Simulation summary

According to r²SCAN, Pd2Bi2Te (space group Cmc21, #36) has an average Bader volume per Pd atom of 19.0 Å³, an average Bader volume per Bi atom of 26.3 Å³ and an average Bader volume per Te atom of 28.6 Å³.
According to r²SCAN, Ba2CaAmO6 (space group P21/c) has an average Bader volume per Ba atom of 23.8 Å³, an average Bader volume per Ca atom of 11.2 Å³, an average Bader volume per Am atom of 13.3 Å³ and an average Bader volume per O atom of 14.7 Å³.
According to r²SCAN, Ba2PdPtGa6 (space group R-3m, #166) has an average Bader volume per Ba atom of 27.9 Å³, an average Bader volume per Pd atom of 21.7 Å³, an average Bader volume per Pt atom of 28.0 Å³ and an average Bader volume per Ga atom of 19.8 Å³.
According to r²SCAN, TlVPS5 (space group C2/m, #12) has an average Bader volume per Tl atom of 32.2 Å³, an average Bader volume per V atom of 9.2 Å³, an average Bader volume per P atom of 9.7 Å³ and an average Bader volume per S atom of 29.1 Å³.
According to r²SCAN, LaScPd (space group P4/nmm, #129) has an average Bader volume per La atom of 27.9 Å³, an average Bader volume per Sc atom of 12.7 Å³ and an average Bader volume per Pd atom of 35.0 Å³.
At the r2SCAN+U level, NiScAlO4 (space group Imma) shows an average Bader volume per Ni atom of 8.7 Å³, an average Bader volume per Sc atom of 7.9 Å³, an average Bader volume per Al atom of 3.8 Å³ and an average Bader volume per O atom of 13.2 Å³.
At the r²SCAN level, Cs(O2)4 (space group C2/m, #12) shows an average Bader volume per Cs atom of 36.0 Å³ and an average Bader volume per O atom of 14.3 Å³.
According to r²SCAN, KLa2RuO6 (space group P21/c, #14) has an average Bader volume per K atom of 16.5 Å³, an average Bader volume per La atom of 19.1 Å³, an average Bader volume per Ru atom of 9.8 Å³ and an average Bader volume per O atom of 14.0 Å³.
According to r2SCAN+U, CrVO4-III has an average Bader volume per Cr atom of 7.7 Å³, an average Bader volume per V atom of 7.6 Å³ and an average Bader volume per O atom of 13.5 Å³.
At the r²SCAN level, VCrMnIr (space group F-43m, #216) shows an average Bader volume per V atom of 9.9 Å³, an average Bader volume per Cr atom of 11.9 Å³, an average Bader volume per Mn atom of 10.8 Å³ and an average Bader volume per Ir atom of 21.8 Å³.
According to r²SCAN, Ho2AlSi2 (space group Immm, #71) has an average Bader volume per Ho atom of 17.0 Å³, an average Bader volume per Al atom of 14.6 Å³ and an average Bader volume per Si atom of 25.4 Å³.
According to r²SCAN, CuTh2(PO4)3 (space group C2/c, #15) has an average Bader volume per Cu atom of 21.6 Å³, an average Bader volume per Th atom of 17.2 Å³, an average Bader volume per P atom of 2.8 Å³ and an average Bader volume per O atom of 15.4 Å³.
According to r²SCAN, Y3MgC4 (space group Immm, #71) has an average Bader volume per Y atom of 15.1 Å³, an average Bader volume per Mg atom of 5.9 Å³ and an average Bader volume per C atom of 15.8 Å³.
According to r²SCAN, LaIrZn3 (space group Cmcm, #63) has an average Bader volume per La atom of 21.5 Å³, an average Bader volume per Ir atom of 25.5 Å³ and an average Bader volume per Zn atom of 16.0 Å³.
At the r2SCAN+rVV10 level, TiGeTe (space group P4/nmm, #129) shows an average Bader volume per Ti atom of 11.0 Å³, an average Bader volume per Ge atom of 18.5 Å³ and an average Bader volume per Te atom of 32.8 Å³.
At the r²SCAN level, TiNb14Cr (space group Cmmm) shows an average Bader volume per Ti atom of 12.0 Å³, an average Bader volume per Nb atom of 18.2 Å³ and an average Bader volume per Cr atom of 16.2 Å³.
At the r²SCAN level, EuIn (space group P4/mmm, #123) shows an average Bader volume per Eu atom of 23.1 Å³ and an average Bader volume per In atom of 38.0 Å³.
At the r2SCAN+U level, NaNiAsO4 (space group R-3, #148) shows an average Bader volume per Na atom of 9.6 Å³, an average Bader volume per Ni atom of 8.4 Å³, an average Bader volume per As atom of 7.8 Å³ and an average Bader volume per O atom of 15.4 Å³.
According to r²SCAN, Mg5Pd2Ga5 (space group C2/m, #12) has an average Bader volume per Mg atom of 6.8 Å³, an average Bader volume per Pd atom of 26.3 Å³ and an average Bader volume per Ga atom of 25.9 Å³.
According to r²SCAN, shandite-type Ni3Tl2S2 has an average Bader volume per Ni atom of 11.8 Å³, an average Bader volume per Tl atom of 22.3 Å³ and an average Bader volume per S atom of 20.3 Å³.
According to r²SCAN, Nb4VMo5 (space group P4/mmm, #123) has an average Bader volume per Nb atom of 14.9 Å³, an average Bader volume per V atom of 11.4 Å³ and an average Bader volume per Mo atom of 18.2 Å³.
At the r2SCAN+rVV10 level, RbZnIn2Br5 (space group I4/mcm, #140) shows an average Bader volume per Rb atom of 27.5 Å³, an average Bader volume per Zn atom of 13.4 Å³, an average Bader volume per In atom of 28.5 Å³ and an average Bader volume per Br atom of 36.1 Å³.
According to r2SCAN+U, Tl2HgPuCl6 (space group R3, #146) has an average Bader volume per Tl atom of 33.4 Å³, an average Bader volume per Hg atom of 48.0 Å³, an average Bader volume per Pu atom of 18.0 Å³ and an average Bader volume per Cl atom of 34.5 Å³.
At the r²SCAN level, LaHfNi10 (space group Pmmm, #47) shows an average Bader volume per La atom of 19.1 Å³, an average Bader volume per Hf atom of 13.6 Å³ and an average Bader volume per Ni atom of 12.5 Å³.